Calculated properties

spinel ZnMn₂O₄ / r²SCAN+U and HSE06 / highest polar longitudinal frequency 727 cm-1
HfZr₃S₈ (R3̄m) / r²SCAN and r²SCAN+rVV10 / highest polar longitudinal frequency 345 cm-1